Within optB88-vdW, Br6 Cs1 In1 Sr1 (P312) (remark: doubtful: it relaxed to a cell whose proportions differ from the given one's by over 8%) is found to have an elastic Debye temperature θ_D of 95.42 K.
silica (P21/c) (-2.4% isotropic strain within the (001) plane) was studied in Vashishta (force field), where its average in-plane stress (tensile positive) equals -1.133 GPa.
Bi1 Sb3 Se6 (Pm) was studied in r2SCAN+D3(BJ), where its hole effective mass (harmonic mean over directions) equals 0.229 mₑ, its G_H equals 19.36 GPa, its Young's modulus (Voigt–Reuss–Hill average) equals 47.73 GPa and its Poisson's ratio from the Hill-averaged bulk and shear moduli equals 0.233.
Within GGA-PBEsol, Al1 Ni1 P1 (F-43m) is found to have an elastic stiffness constant C44 of 76.26 GPa, a Poisson's ratio from the Hill-averaged bulk and shear moduli of 0.348, a polycrystalline longitudinal sound velocity of 6.643 km/s, a polycrystalline transverse sound velocity of 3.207 km/s and an elastic Debye temperature θ_D of 452.6 K.
Within MS2, ScTeH (P-6m2) is found to have an average volume per atom of 16.4 Å³/atom.
W3Al5 (Pmmm) was studied in HSE (remark: doubtful: it includes the strain energy of another functional's geometry), where its ΔH_f equals 0.05 eV atom⁻¹.
Within SevenNet-l3i5 (machine-learned potential), Mg1 O3 Zn2 (P-3m1) is found to have a ΔH_f of -1.77 eV atom⁻¹.
Ag1 V1 Zn2 (P4/mmm) was studied in r²SCAN, where its calculated band gap equals 0.00 eV.